Computed values

an O vacancy near the SiO$_{2}$ interface on the polar faces of 4H-SiC (model 4) (3.3 Å into the amorphous SiO2 from interface 1, the Si face, (0001), of 4H-SiC against SiO2, total charge 0, reaction: Si-Si + a free H atom → Si• + H-Si, or a bridge of H) was studied in r2SCAN+rVV10 (remark: one path at one site in one model; may include a change elsewhere in the stack; a doubtful saddle; no saddle lies above both ends; not checked against measurements), where its TS energy vs. the neutral site alone plus a free H atom equals -0.16 eV.